compound  symmetry  case  experiment  theory  formation energy from the elements [eV per atom]
Al$_2$Hf$_5$C$_3$  R-3m  -  -  r2SCAN  -0.8
half-Heusler BiCoHf  -  -  -  r²SCAN+rVV10  -0.3
Ti$_3$TeS$_5$  P3m1  -  -  r²SCAN+rVV10  -1.4
Ga$_2$K$_2$Sb$_2$O$_7$  P-3m1  -  -  r2SCAN  -1.9
orthorhombic YLaO$_3$  Pnma  -  -  r2SCAN  -3.8
HgAg$_2$SiTe$_3$Se  P1  -  -  r²SCAN+rVV10  -0.1
CdCu$_2$SiTeS$_3$  Cm  -  -  HSE06  -0.5
GaN  -  -  formation enthalpy = -37.7 kcal/mol, or -0.817 eV/atom (N2 equilibrium pressure)  PBEsol  -0.6
Bi2Fe4O9  Pbam  -  -  r²SCAN+U  -1.6
Ni$_2$B  I4/mcm  -  formation enthalpy = -63.8 kJ/mol (tetragonal, 298 K)  r2SCAN  -0.3
Heusler InHfAu$_2$  -  -  -  r2SCAN  -0.4
YGaTe2  P21/m  -  -  r²SCAN+rVV10  -1.1
Al$_3$YGe$_3$  P6$_3$/mmc  -  -  r2SCAN  -0.3
defect chalcopyrite Al$_2$CdS$_4$  -  -  -  r²SCAN+rVV10  -1.2
GaHg$_2$AgSe$_4$  I-42m  -  -  r2SCAN  -0.4
GaHf$_4$C$_2$N  P6$_3$/mmc  spin polarisation off  -  r2SCAN  -1.2